Computed values

Compound	Space group	Functional	Formation energy [eV per atom]	lab value
Li5 Si2	R-3m, #166	r2SCAN+rVV10	-0.28	-
Cu1 O4 Ra2 Sc1	P4/mmm, #123	HSE06	-2.55	-
Al1 Au1 Sc1	P-62m, #189	r2SCAN	-0.82	-
Y2(CO3)3	Cm	HSE06	-2.31	-
CsCoTi2O6	P-31m	r2SCAN+rVV10	-2.65	-
Cl1 N1 Ta1	R-3m, #166	r2SCAN+rVV10	-1.37	-
Ba1 H2 Rh1	P4/mmm, #123	r2SCAN	-0.50	-
Cl6 Rb1 Ta1	F-43m, #216	r2SCAN+rVV10	-1.87	Cl6 Rb1 Ta1 (phase not stated): formation enthalpy = -1363.9 kJ/mol (single crystal, 298 K)
Cl2 N1 P1	Pnma, #62	r2SCAN+D4	-0.76	P4N4Cl8 (phase not stated): formation enthalpy = -259.2 kcal/mol (relative to white phosphorus)
Cl1 H2 O2 Tm1	P21/m, #11	vdW-DF-cx	-2.21	-
In1 Sn1	R-3m, #166	r2SCAN	0.12	-
LiGe2	Cmcm	r2SCAN	0.00	-
Ge1 La1 Pt1	P-6m2, #187	r2SCAN	-1.18	-
Bi2 S5 Zr1	C2/m, #12	r2SCAN+rVV10	-0.89	-
Na16In2S7	P4/mmm	r2SCAN+rVV10	-1.07	-
Mg1 Pt2 Si1	P-6m2, #187	r2SCAN	-0.64	-